Task: estimate the DFT (r2SCAN) result for Cr6AlSi (chromium aluminum silicide) in Pm-3, No. 200.
Answer: absorption of a small sphere in water (400 to 700 nm) 9.1 μm²/μm³ and absorption of a small sphere in water (700 to 1350 nm) 3.4 μm²/μm³

Q: What does r²SCAN+rVV10 give for KCeSe2 (potassium cerium selenide) in R-3m, No. 166?
A: The nearest neighbours (Ce–Se) is 2.99 Å and the nearest neighbours (K–Se) is 3.32 Å.